{"formula": "BaO₆PbSnZr", "sg": "Pmmm", "xc": "PBE", "remark": "doubtful: it includes the strain energy of another functional's geometry", "heat of formation [eV per atom]": -2.27}
{"formula": "Hf4W3", "sg": "Imm2", "xc": "PBE", "heat of formation [eV per atom]": 0.32}
{"formula": "Hf₂S₃Se₃Ti", "sg": "P3m1", "xc": "LDA", "heat of formation [eV per atom]": -1.43}
{"formula": "InGa3Sb4", "sg": "P-43m", "xc": "PET-OMAD-S (machine-learned potential)", "heat of formation [eV per atom]": -0.10}
{"formula": "DyMnZn₄", "sg": "Pmma", "xc": "PBE", "heat of formation [eV per atom]": -0.10}
{"formula": "Br₂CdHNa", "sg": "Pmmm", "xc": "MACE-MPA-0 (machine-learned potential)", "heat of formation [eV per atom]": -0.90}
{"formula": "ordered CdSe₀.₅Te₀.₅", "sg": "Pmc2₁", "xc": "PBEsol", "heat of formation [eV per atom]": -0.46}
{"formula": "HfN₆Nb₅", "sg": "P-6m2", "xc": "PBEsol", "heat of formation [eV per atom]": -1.42}
{"formula": "La₂LuO₇Ta", "sg": "Cmmm", "xc": "PBE", "remark": "doubtful: it includes the strain energy of another functional's geometry", "heat of formation [eV per atom]": -3.25}
{"formula": "Eu₃GeO₅", "sg": "R3m", "xc": "PBE+U", "heat of formation [eV per atom]": -2.90}
{"formula": "HfN₂Si", "sg": "P4/mmm", "xc": "PET-OMat-S (machine-learned potential)", "heat of formation [eV per atom]": -0.61}
{"formula": "Mg₃PtSe₂Te₂", "sg": "Pmmm", "xc": "PET-OMat-S (machine-learned potential)", "heat of formation [eV per atom]": -0.64}
{"formula": "gamma-Ge3N4", "sg": "Fd-3m", "xc": "PBE", "heat of formation [eV per atom]": 0.07, "measured": "Ge3N4 (phase not stated): formation enthalpy = -65.3 kJ/mol (298 K)"}
{"formula": "AgCsO", "sg": "I4/mmm", "case": "initially I-4m2", "xc": "LDA", "heat of formation [eV per atom]": -0.89}
{"formula": "ZrTa3WC5", "sg": "Cm", "xc": "PBEsol", "heat of formation [eV per atom]": -0.58}
{"formula": "C₃Si₃SnTi", "sg": "P3m1", "xc": "SevenNet-l3i5 (machine-learned potential)", "heat of formation [eV per atom]": 0.35}
{"formula": "AlAsGaSb", "sg": "R3m", "xc": "SevenNet-l3i5+D3(BJ) (machine-learned potential)", "heat of formation [eV per atom]": -0.23}
{"formula": "Cl₂K₂Na₂O", "sg": "I4/mmm", "xc": "SevenNet-l3i5 (machine-learned potential)", "heat of formation [eV per atom]": -1.52}
{"formula": "O₆Si₂Zr", "sg": "C222", "xc": "PBEsol", "heat of formation [eV per atom]": -2.99}
{"formula": "In2Au2SbAs2P", "sg": "Pmm2", "xc": "PET-OMat-S (machine-learned potential)", "heat of formation [eV per atom]": 0.03}
{"formula": "Ti3Fe2Si3", "sg": "P63/mcm", "xc": "PBE", "heat of formation [eV per atom]": -0.66}
{"formula": "Mn₃Ru₃Sn₂", "sg": "P4mm", "xc": "PBE", "remark": "doubtful: it includes the strain energy of another functional's geometry", "heat of formation [eV per atom]": 0.19}
{"formula": "Ag3Cl2Br", "sg": "I4/mmm", "xc": "r²SCAN", "remark": "doubtful: it includes the strain energy of another functional's geometry", "heat of formation [eV per atom]": -0.59}
{"formula": "Ge4SSe7", "sg": "Pm", "xc": "rev-vdW-DF2", "heat of formation [eV per atom]": -0.15}